Computed values

Crystal	Space group	Method	Result
C15H13BrO5S	P-1, #2	r2SCAN+rVV10	average net Bader charge per C atom 0.15 e; average net Bader charge per H atom 0.07 e; average net Bader charge per O atom -1.26 e; average net Bader charge per S atom 3.16 e; average net Bader charge per Br atom -0.06 e
ZrTi4Rh	C2/m, #12	r2SCAN meta-GGA	PDOS(EF) of zirconium 4d orbitals per eV per atom of Zr 0.54; PDOS(EF) of titanium 3d orbitals per eV per atom of Ti 0.90; PDOS(EF) of rhodium 4d orbitals per eV per atom of Rh 0.19
AgPSe	Pnma, #62	r2SCAN meta-GGA	ωp 1.16 eV; root-mean-square Fermi velocity 2.88 ×10⁵ m/s; ρ·λ 117 ×10⁻¹⁶ Ω m²; ħω_p,min 0.48 eV; maximum Drude plasma frequency 1.88 eV; product of resistivity and electron mean free path along the most favourable axis 48.1 ×10⁻¹⁶ Ω m²
PaRu3Ga2	P-3m1, #164	r2SCAN meta-GGA	ωp 4.04 eV; root-mean-square Fermi velocity 5.25 ×10⁵ m/s; ρ·λ 16.3 ×10⁻¹⁶ Ω m²; ħω_p,min 3.98 eV; maximum Drude plasma frequency 4.17 eV; product of resistivity and electron mean free path along the most favourable axis 15.2 ×10⁻¹⁶ Ω m²